Compound	Symmetry	Theory	Result
VCuLi₂O₄	I4̄2m	r2SCAN+U	volume expansion on Li insertion, relative to the empty host 48.1 %; average voltage for complete lithium deintercalation 3.78 V; average binding energy per Li atom 3.78 eV; energy above the convex hull of competing phases for the host emptied of all lithium 116 meV per atom
Rh₇Mn₉Li₇O₃₂	Cm	r2SCAN+U	volume expansion on Li insertion, relative to the empty host -0.1 %; average voltage for complete lithium deintercalation 4.58 V; average binding energy per Li atom 4.58 eV; energy above the convex hull of competing phases for the host emptied of all lithium 163 meV per atom; maximum strain on full Li extraction 0.3 %